Simulation summary

Crystal, Symmetry, Case, Theory, Remark, Result
Mg2Ti3O8, #186, mobile electrons, HSE06 with spin–orbit coupling, -, thermopower at 900 K for a doping level of 1e+18 cm⁻³ -838 μV K⁻¹; thermopower at 900 K for a doping level of 1e+19 cm⁻³ -640 μV K⁻¹; thermopower at 900 K for a doping level of 1e+20 cm⁻³ -441 μV K⁻¹; thermopower at 900 K for a doping level of 1e+21 cm⁻³ -243 μV K⁻¹
KFe(HPO3)2, #186, -, r2SCAN+U and HSE06, signs depend on the cell's orientation, piezoelectric strain coefficient d15 15.9 pC/N; piezoelectric strain coefficient d31 -0.5 pC/N; piezoelectric strain coefficient d33 8.4 pC/N
LaBSe3, #33, -, DFT (r2SCAN), -, highest electromechanical coupling k² in the thickness-shear mode 2.4 %; largest effective e_31 of a substrate-clamped film 0.32 C m⁻²; energy-harvesting figure of merit FOM_max 0.83 GPa
Ag2In2TeS3, #5, -, r2SCAN+rVV10 and r2SCAN, -, highest electromechanical coupling k² in the thickness-shear mode 5.2 %; largest effective e_31 of a substrate-clamped film 0.36 C m⁻²; energy-harvesting figure of merit FOM_max 1.4 GPa